DFT results

Q: What does r2SCAN+rVV10 give for N2 on the bare Ta-terminated θ-TaN(0001) surface (coverage 1.12 per nm², intact) (remark: the surface is metastable, as it has a lower form)?
A: The shortest bond from adsorbate N to surface Ta is 2.09 Å and the largest change in N-N bond length on adsorption is 0.285 Å.